DFT results

Within HSE06, interstitial O near the interface of amorphous HfO2 on amorphous Al2O3 (4.4 Å into the amorphous HfO2 from interface 2, bonded to 1 Hf + 2 O at charge +2, bonded to 3 Hf at charge -2) (remark: one site in one model; the glass itself may hold the carrier; this method missed its lab check) is found to have a trap energy E_T − E_V for the +1/0 transition, with respect to the a-HfO2 valence band of 0.71 eV, a (+1/0) charge transition level below the CBM of amorphous HfO2 of 4.84 eV, a trap energy E_T − E_V for the +1/0 transition, with respect to the a-Al2O3 valence band of 0.45 eV and a (+1/0) charge transition level below the CBM of amorphous Al2O3 of 4.99 eV. N substituting for O near the a-HfO2/a-SiO2 interface (z = 1.3 Å into a-HfO2 (z = 0 at interface 1), bonding neighbors: 3 Hf) was studied in HSE06 (remark: one site in one model; a metastable level; a nearby site is lower; a lower state of another sort isn't counted; includes a wider rearrangement of the stack; not converged with the cell's size; an unsure charge correction; this method missed its lab check), where its trap energy E_T − E_V for the +5/+4 transition, with respect to the a-HfO2 valence band equals 1.97 eV, its (+5/+4) charge transition level below the CBM of amorphous HfO2 equals 3.59 eV, its trap energy E_T − E_V for the +5/+4 transition, with respect to the a-SiO2 valence band equals 2.78 eV, its (+5/+4) charge transition level below the CBM of amorphous SiO2 equals 4.69 eV, its trap energy E_T − E_V for the +4/+3 transition, with respect to the a-HfO2 valence band equals 1.71 eV and its (+4/+3) charge transition level below the CBM of amorphous HfO2 equals 3.85 eV.